First-principles data

HSE run on interstitial H near the interface of pseudomorphic Al0.5Ga0.5N on GaN(0001), 6.3 Å into the Al0.5Ga0.5N from interface 1, the Ga face, (0001), of GaN against Al0.5Ga0.5N, bonded to 1 Ga + 1 N at charge +1, bonded to 2 Al + 1 Ga at charge -1 (remark: one site in one model; the H stays a proton, with its electrons on the stack's own atoms; this method missed its lab check) finished: isotropic 69Ga hyperfine splitting constant of the atom bearing the most spin density, in the 0 charge state = 2144.9 MHz